First-principles data

[r²SCAN+rVV10 with HSE06 band edges] Bi2TeS2 in R3m, S monovacancy (V(S)), 3a position with (x, y, z) = (0, 0, 0.83) (remark: further charges may be stable): (+2/0) defect level above the top of the valence band = 0.95 eV, (+2/0) defect level below the bottom of the conduction band = 0.20 eV
[r²SCAN with HSE06 band edges] o-HfO2 in Pca21, F-on-O substitution (F(O)), 4a position with (x, y, z) = (0.13, 0.43, 0.36): (+1/0) defect level above the top of the valence band = 5.41 eV, (+1/0) defect level below the bottom of the conduction band = 0.68 eV
[HSE06] TiIn2O5 in Pnma, N-on-O substitution (N(O)), 4c lattice site at (0.44, 0.25, 0.68) in reduced coordinates (remark: further charges may be stable): (+3/-1) defect level above the top of the valence band = 1.58 eV, (+3/-1) defect level below the bottom of the conduction band = 2.11 eV
[r²SCAN+rVV10 with HSE06 band edges] BiI3 in P-31m, Se-on-I substitution (Se(I)): (0/-1) defect level above the top of the valence band = 1.11 eV, (0/-1) defect level below the bottom of the conduction band = 1.77 eV
[HSE06] ordered SiSe1.5S0.5 in Cm, interstitial H atom (H(i)): (+1/-1) defect level above the top of the valence band = 1.80 eV, (+1/-1) defect level below the bottom of the conduction band = 1.09 eV
[HSE06] HP2-SiS2 in P21/c, S on Si's site, site 4e at 0.2 0.13 0.66: (+2/+1) defect level above the top of the valence band = 1.11 eV, (+2/+1) defect level below the bottom of the conduction band = 2.75 eV, (+1/0) defect level above the top of the valence band = 1.26 eV, (+1/0) defect level below the bottom of the conduction band = 2.60 eV, (0/-1) defect level above the top of the valence band = 2.36 eV, (0/-1) defect level below the bottom of the conduction band = 1.50 eV
[DD-RSH-CAM] wurtzite GaN in P63mc, N vacancy (remark: further charges may be stable): (+3/+1) defect level above the top of the valence band = 0.89 eV, (+3/+1) defect level below the bottom of the conduction band = 2.74 eV, (+1/0) defect level above the top of the valence band = 3.58 eV, (+1/0) defect level below the bottom of the conduction band = 0.05 eV
[r²SCAN+rVV10 with HSE06 band edges] ErPrH2Cl4 in P-6m2, S-on-Cl substitution (S(Cl)), 2h position, fractional coordinates 1/3, 2/3, 0.37 (remark: 4f levels left out): (+1/-1) defect level above the top of the valence band = 2.80 eV, (+1/-1) defect level below the bottom of the conduction band = 2.20 eV
[r²SCAN with HSE06 band edges] SbO2F in Cc, Sb self-interstitial (Sb(i)) (remark: further charges may be stable): (+5/+4) defect level above the top of the valence band = 1.08 eV, (+5/+4) defect level below the bottom of the conduction band = 2.16 eV, (+4/+3) defect level above the top of the valence band = 1.09 eV, (+4/+3) defect level below the bottom of the conduction band = 2.15 eV, (+3/+1) defect level above the top of the valence band = 2.74 eV, (+3/+1) defect level below the bottom of the conduction band = 0.50 eV
[r²SCAN+rVV10 with HSE06 band edges] CsPrS2 in R-3m, Cs vacancy (remark: further charges may be stable; 4f levels left out): (0/-1) defect level above the top of the valence band = 0.40 eV, (0/-1) defect level below the bottom of the conduction band = 2.60 eV
[r²SCAN with HSE06 band edges] Mg3SeS2 in Immm, Cl-on-S substitution (Cl(S)) (remark: further charges may be stable): (+1/0) defect level above the top of the valence band = 3.20 eV, (+1/0) defect level below the bottom of the conduction band = 0.02 eV
[r²SCAN+rVV10 with HSE06 band edges] orthorhombic PbO, O self-interstitial (O(i)): (+2/0) defect level above the top of the valence band = 0.65 eV, (+2/0) defect level below the bottom of the conduction band = 2.31 eV, (0/-2) defect level above the top of the valence band = 1.76 eV, (0/-2) defect level below the bottom of the conduction band = 1.19 eV